gas-phase reaction In(NEt2)3 + H2O → In(NEt2)2(OH) + HNEt2 by CCSD(T)//PBE0-D3(BJ) (remark: not checked against measurements) → ΔH_298K for the reaction -20.8 kJ/mol
a-SiO₂ with an OH site density of 4.1 sites/nm², bis(cyclopentadienyl)cobalt adsorbed on a full inhibitor layer of (dimethylamino)trimethylsilane (bound by SiMe3(NMe2) + H* → SiC3H9* + C2H7N; 2.8 per nm²), less one molecule per cell,, 1.45 nm² of surface per supercell by r²SCAN+rVV10 (remark: not checked against measurements; one patch of a glass that a learned potential made; the slab has a lower form) → molecular ΔE_ads (negative for binding) -0.72 eV